Mg5ZnAs4 in C2 / HSE06 / theoretical least direct gap 1.08 eV
C2/c ferrous metasilicate clinopyroxene / r2SCAN+U / theoretical least direct gap 2.74 eV